Simulation summary

* wurtzite AlN [P63mc], (10-10) surface, 8.1 Å film: vdW-DF-cx calculated VBM–CBM gap 2.61 eV [lab value: bulk AlN (P63mc): band gap = 6.1 eV]
* ordered Ge0.5Si0.5O2 [Pmn2_1], (100) facet, 7.0-Å-thick slab: LDA calculated VBM–CBM gap 0.96 eV